UBi₂O₆ (P3̄m1) was studied in HSE06, where its volume per atom equals 13.7 Å^3/atom.
BeAg₂SnS₄ (I4̄) was studied in PBEsol, where its volume per atom equals 20.6 Å^3/atom.
BaSrSn₂Zn₂Sb₄ (Cm) was studied in LDA, where its volume per atom equals 28.5 Å^3/atom.
Within GFN1-xTB (tight binding), B₂PN (Amm2) is found to have a volume per atom of 11.8 Å^3/atom.
Mg2Hf2Pt4SbAs3 (C2) was studied in r2SCAN, where its volume per atom equals 19.6 Å^3/atom.
Within LDA, NaAg₂PS₄ (I4̄2m) is found to have a volume per atom of 20.9 Å^3/atom.
Within PET-OMat-S+D3(BJ) (machine-learned potential), InGa₂TeSSe (Cm) is found to have a volume per atom of 27.2 Å^3/atom.
Sc₆Ag₅AuAl₆ (P3) was studied in PET-OMAD-S (machine-learned potential), where its volume per atom equals 18.2 Å^3/atom.
LaV₆Sn₆ (P6/mmm) was studied in PBEsol, where its volume per atom equals 18.5 Å^3/atom.
Within PBEsol, Mg₄Sc₃Ag (P4/mmm) is found to have a volume per atom of 21.3 Å^3/atom.
Within HSE06, CsKCd₂Sb₂ (P3̄m1) is found to have a volume per atom of 38.1 Å^3/atom.
Within PBEsol, Ti₅ZnSb₂ (I4/mcm) is found to have a volume per atom of 17.1 Å^3/atom.